| formula | space group | method | main component Vzz of the EFG tensor at Au [×10²¹ V/m²] | Au-site field-gradient asymmetry parameter | Au NQCC (absolute value) [MHz] | frequency of the uppermost Au NQR line [MHz] |
|---|---|---|---|---|---|---|
| Am₄Pd₃Au | Pmm2, No. 25 | r2SCAN | 18.5 | 0.08 | 245 | 123 |